Calculated properties

Formula, Symmetry, Case, Method, Remark, Result
Pb3GeO8, R-3, -, DFT-HSE06, -, calculated minimum direct band gap 0.467 eV
NbRh2Al3, P4/mmm, +1% biaxial strain in the (001) plane, DFT-PBEsol, -, calculated E_gap 0.0 eV
Al4PAs2Sb, P-42m, -1.2% uniaxial strain along [110], DFT-r2SCAN, -, ΔE vs. the undeformed cell 1.221 meV atom⁻¹; tension-positive uniaxial stress -1.375 GPa
Ba2SrAl2MoO9, P-3m1, -, DFT-r2SCAN, -, mean high-frequency relative permittivity 4.663; orientationally averaged refractive index in the long-wavelength limit 2.159
YRh2Sn, I4/mmm, +3% shear strain between [110] and [001], DFT (LDA), -, DOS near EF (about ±0.2 eV) 0.437 states/eV per atom; mean Fermi velocity ⟨vF⟩ 4.960 10⁵ m/s
BaPdSnSi2, I4mm, on the lattice of BaPdGeSi2, DFT-r2SCAN, -, ρλ along the c-axis 26.20 10⁻¹⁶ Ω m²
YAlCO, R-3m, -, SG4, -, atomic volume 13 Å³/atom
Ca3Pt4Zn, I4/mmm, -, optPBE-vdW, -, DOS near EF (about ±0.2 eV) 0.381 states/eV per atom
NaKInGaF6, F-43m, +4.5% shear strain between [001] and [110], PET-OMat-S+D3(BJ) (machine-learned potential), without LO-TO splitting, highest optical phonon frequency at Γ 512 cm⁻¹
Ag2PbSiS2Se2, C2, -, DFT (LDA), -, formation energy -0.4 eV atom⁻¹
ZrPS, P4/nmm, -, LDA (VWN), -, DOS near EF (about ±0.2 eV) 0.329 states/eV per atom
BaCaSn, P-1, -, DFT-r2SCAN, -, atomic volume 40 Å³/atom
Sr2ScNbO6, C2/m, -, BEEF-vdW, -, formation energy -3.2 eV atom⁻¹
CO2, C2, "-3% biaxial strain in the (001) plane, other dimensions held", DFT-PBEsol, -, calculated minimum direct band gap 7.945 eV
LaCuZnGa2, I-4m2, -, PET-OMat-S (machine-learned potential), -, elastic modulus C44 43.34 GPa; Voigt-Reuss-Hill Poisson ratio ν_VRH 0.276; polycrystalline P-wave velocity 4.283 km/s; polycrystalline shear wave velocity 2.383 km/s; Debye temperature from elastic constants 294.5 K
Ti2TaMo3, Cmmm, +2% uniaxial strain along [100], EAM (force field), -, atomic volume 17 Å³/atom
Ba2ScO3F, P4/nmm, -0.8% uniaxial strain along [001], DFT-PBEsol, -, atomic volume 16 Å³/atom
Mg2ZnBe3As3H3, R3, -, DFT-HSE06, -, calculated E_gap 0.0 eV
CaPb3F8, Pm-3m, -, DFT-HSE06, -, calculated E_gap 5.8 eV
CaLa2SnO, P4/mmm, -, DFT-HSE06, -, calculated E_gap 0.0 eV
ZrSnTi2Te8, C2/m, -, HSE06+D3(BJ), -, calculated E_gap 0.0 eV
In6NP2As3, P3m1, +2% biaxial strain in the (0001) plane, N12, -, ΔE vs. the undeformed cell 7.418 meV atom⁻¹; direction-averaged in-plane stress σip (positive for tension) 2.433 GPa
B2NP, P-4m2, at 6 GPa, DFT-HSE06, -, calculated minimum direct band gap 1.384 eV
rock salt ScS, -, -, DFT-r2SCAN, -, DOS near EF (about ±0.2 eV) 0.515 states/eV per atom; mean Fermi velocity ⟨vF⟩ 7.509 10⁵ m/s